Simulation summary

* CsVO3 (Pbcm), (010) surface, 12.1 Å film: TASK ionization potential 6.2 eV
* ScAsS (P4/nmm, no. 129), (100) facet, film thickness 5.5 Å: DFT-PBEsol γ_surf 1.3 J/m²
* ScAgZn2 (Fm-3m, no. 225), neutral antisite Sc on the Ag sublattice, simulation box of 32 atoms: AM05 DOS within ~0.4 eV of EF 0.439 states/eV per atom
* Zr3ZnN (Cmcm, no. 63), (110) facet, film thickness 6.4 Å: HSEsol (remark: doubtful: it includes the strain energy of another functional's geometry) γ_surf 2.3 J/m²
* Rb3AuI2 (I4/mmm, no. 139): DFT-PBEsol hole effective mass mh* harmonically averaged over directions 1.805 m₀, VRH shear modulus G 5.17 GPa, polycrystalline Young's modulus (Hill) 13.39 GPa, C11 17.70 GPa, C12 12.48 GPa
* rhombohedral aluminum carbide (R-3m, no. 166), Cr substitutional on Al (4-fold site), 1/36 substitution: DFT-HSE06 lattice parameter along the a axis 3.331 angstrom, unit cell dimension c 25.00 angstrom, mean dopant–neighbour distance over the 4 closest atoms 2.042 angstrom, ΔV/V (per-atom volumes) 0.203 %
* La2AsSe (P4/mmm), (110) surface, 12.1 Å film: HISS calculated bandgap energy 0.0 eV
* Ti3Sn (Pm-3m, no. 221), Ge substitutional on Sn, 1/8 substitution: DFT-HSE06 substitutional energy -0.4 eV